Computed values

Y₅Mg₂Ni₂ (space group #64); r2SCAN meta-GGA; bandwidth of hyperbolic dispersion 0.00 eV; average interband contribution to Im(ε) in the 800–2500 nm range 41
LaY₃Mg₂ (space group #123); r2SCAN meta-GGA; bandwidth of hyperbolic dispersion 0.00 eV; average interband contribution to Im(ε) in the 800–2500 nm range 36
Mo₂Ni₆Ir (space group #69); r2SCAN meta-GGA; bandwidth of hyperbolic dispersion 0.00 eV; average interband contribution to Im(ε) in the 800–2500 nm range 70
Ti5MoGa2 (space group P-4m2); r2SCAN meta-GGA; bandwidth of hyperbolic dispersion 0.00 eV; average interband contribution to Im(ε) in the 800–2500 nm range 47
Y2AgZn4Ga3 (space group P-4m2); r2SCAN meta-GGA; bandwidth of hyperbolic dispersion 0.00 eV; average interband contribution to Im(ε) in the 800–2500 nm range 31
Mg₃Ag₆Ga₂ (space group #12); r2SCAN meta-GGA; bandwidth of hyperbolic dispersion 0.00 eV; average interband contribution to Im(ε) in the 800–2500 nm range 51
Ca3Ni4Ga2 (space group C2/m); r2SCAN meta-GGA; bandwidth of hyperbolic dispersion 0.00 eV; average interband contribution to Im(ε) in the 800–2500 nm range 29
Hf₂AuP (space group #166); r2SCAN meta-GGA; bandwidth of hyperbolic dispersion 0.00 eV; average interband contribution to Im(ε) in the 800–2500 nm range 38
CuAgIn₄ (space group #140); r2SCAN meta-GGA; bandwidth of hyperbolic dispersion 0.00 eV; average interband contribution to Im(ε) in the 800–2500 nm range 56
Ba₂Pt₅Ga₄ (space group #69); r2SCAN meta-GGA; bandwidth of hyperbolic dispersion 0.00 eV; average interband contribution to Im(ε) in the 800–2500 nm range 50
Er₅Au₂Sb (space group #140); r2SCAN meta-GGA; bandwidth of hyperbolic dispersion 0.00 eV; average interband contribution to Im(ε) in the 800–2500 nm range 35
Ga₅Al₆ (space group #12); r2SCAN meta-GGA; bandwidth of hyperbolic dispersion 0.00 eV; average interband contribution to Im(ε) in the 800–2500 nm range 111
Li₄Tl₃Sn (space group #139); r2SCAN meta-GGA; bandwidth of hyperbolic dispersion 0.00 eV; average interband contribution to Im(ε) in the 800–2500 nm range 76
MnGa (space group #139); r2SCAN meta-GGA; bandwidth of hyperbolic dispersion 0.00 eV; average interband contribution to Im(ε) in the 800–2500 nm range 27
Mg₂AgGa (space group #123); r2SCAN meta-GGA; bandwidth of hyperbolic dispersion 0.00 eV; average interband contribution to Im(ε) in the 800–2500 nm range 39
BaSr₅In₆ (space group #65); r2SCAN meta-GGA; bandwidth of hyperbolic dispersion 0.00 eV; average interband contribution to Im(ε) in the 800–2500 nm range 22
In₅Ga₂Sn₄ (space group #12); r2SCAN meta-GGA; bandwidth of hyperbolic dispersion 0.00 eV; average interband contribution to Im(ε) in the 800–2500 nm range 93
Ba₃Au (space group #123); r2SCAN meta-GGA; bandwidth of hyperbolic dispersion 0.00 eV; average interband contribution to Im(ε) in the 800–2500 nm range 22
Mg₂Ni₃Ge (space group #166); r2SCAN meta-GGA; bandwidth of hyperbolic dispersion 0.00 eV; average interband contribution to Im(ε) in the 800–2500 nm range 48
Y₂Ni₃Ga₆ (space group #189); r2SCAN meta-GGA; bandwidth of hyperbolic dispersion 0.00 eV; average interband contribution to Im(ε) in the 800–2500 nm range 58
Ti₃MoRh₂ (space group #123); r2SCAN meta-GGA; bandwidth of hyperbolic dispersion 0.00 eV; average interband contribution to Im(ε) in the 800–2500 nm range 50
Zr₄AuGa (space group #124); r2SCAN meta-GGA; bandwidth of hyperbolic dispersion 0.00 eV; average interband contribution to Im(ε) in the 800–2500 nm range 42
Mg2HfZr (space group P21/m); r2SCAN meta-GGA; bandwidth of hyperbolic dispersion 0.00 eV; average interband contribution to Im(ε) in the 800–2500 nm range 40
SrCa₂Pd₆Pt₃ (space group #166); r2SCAN meta-GGA; bandwidth of hyperbolic dispersion 0.00 eV; average interband contribution to Im(ε) in the 800–2500 nm range 44
La₄Ni₃Ru (space group #25); r2SCAN meta-GGA; bandwidth of hyperbolic dispersion 0.00 eV; average interband contribution to Im(ε) in the 800–2500 nm range 41
YRh₃Si₇ (space group #167); r2SCAN meta-GGA; bandwidth of hyperbolic dispersion 0.00 eV; average interband contribution to Im(ε) in the 800–2500 nm range 16
BaCaMg₆ (space group #38); r2SCAN meta-GGA; bandwidth of hyperbolic dispersion 0.00 eV; average interband contribution to Im(ε) in the 800–2500 nm range 48
LaIn5 (space group Immm); r2SCAN meta-GGA; bandwidth of hyperbolic dispersion 0.00 eV; average interband contribution to Im(ε) in the 800–2500 nm range 65
Pd₃CuZn₄ (space group #123); r2SCAN meta-GGA; bandwidth of hyperbolic dispersion 0.00 eV; average interband contribution to Im(ε) in the 800–2500 nm range 32
La₃Sb₂Se (space group #71); r2SCAN+rVV10; bandwidth of hyperbolic dispersion 0.00 eV; average interband contribution to Im(ε) in the 800–2500 nm range 0.99
MnFeZn (space group #107); r2SCAN meta-GGA; bandwidth of hyperbolic dispersion 0.00 eV; average interband contribution to Im(ε) in the 800–2500 nm range 31
Sc2FePt (space group P4/mmm); r2SCAN meta-GGA; bandwidth of hyperbolic dispersion 0.00 eV; average interband contribution to Im(ε) in the 800–2500 nm range 21